PBEsol gives a P$_{O}$ center (site 7 of 7) in CsHS$_{2}$O$_{7}$ in P-1 (1 in every 28 substituted) a net spin magnetization integrated over the cell of 1 μB and a highest spin moment of any atom of 0.431 μB.
PBEsol gives a Cd$_{In}^{×}$ center (6-fold site) in In$_{2}$Cd$_{3}$GeO$_{8}$ in Cm (28-site supercell) (remark: doubtful) a net spin magnetization integrated over the cell of 0.999 μB.
optB88-vdW gives a Pd$_{Cu}$ center in TaCuSrS$_{4}$ in P2$_{1}$/m (1 in every 4 substituted) a net spin magnetization integrated over the cell of 0.999 μB and a highest spin moment of any atom of 0.427 μB.
HSE06 gives an O$_{i}^{×}$ center in Pd$_{6}$CoMn in P4/mmm (32-site supercell) (remark: doubtful) a net spin magnetization integrated over the cell of 33.72 μB.
r²SCAN+rVV10 predicts that a Nb$_{W}$ center (next to 6 Se) in MoW$_{3}$S$_{2}$Se$_{6}$ in Cm (1 in every 6 substituted) (remark: doubtful) has a net spin magnetization integrated over the cell of 0.167 μB and a highest spin moment of any atom of 0.059 μB.
PBEsol predicts that a neutral As vacancy (site 3 of 5) in Ga2Al3As5 in Cm (30-atom cell) (remark: doubtful) has a net spin magnetization integrated over the cell of 0.256 μB and a highest spin moment of any atom of 0.027 μB.
r2SCAN gives a Sr$_{Nb}$ center in monoclinic yttrium niobate (1 in every 4 substituted) a net spin magnetization integrated over the cell of 3 μB and a highest spin moment of any atom of 0.593 μB.
rVV10 predicts that a neutral Bi-on-Te antisite in Sr3Bi2S4Te2 in R-3m (33-atom cell) (remark: doubtful: the moment doesn't fit the electron count, so bands are partly filled on this k-mesh) has a net spin magnetization integrated over the cell of 0.777 μB and a highest spin moment of any atom of 0.156 μB.
DD-RSH-CAM gives a Be$_{Al}$ center in delafossite copper aluminum oxide in R-3m (1 in every 7 substituted) a net spin magnetization integrated over the cell of 1 μB.
r2SCAN gives a Ge$_{As}$ center in Ca$_{2}$Ba$_{2}$As$_{2}$O in I4/mmm (1 in every 10 substituted) a net spin magnetization integrated over the cell of 1 μB and a highest spin moment of any atom of 0.430 μB.
LDA gives Al substituting for Sn (site 1 of 2) in Sn2Ge9Si in P3m1 (1 in 8) (remark: doubtful) a net spin magnetization integrated over the cell of 0.000 μB and a highest spin moment of any atom of 0.000 μB.
PBEsol+D3 predicts that Se substituting for Si (site 1 of 7) in 21R-SiC in R3m (14.3% Se) (remark: doubtful: the moment doesn't fit the electron count, so bands are partly filled on this k-mesh) has a net spin magnetization integrated over the cell of 0.866 μB and a highest spin moment of any atom of 0.528 μB.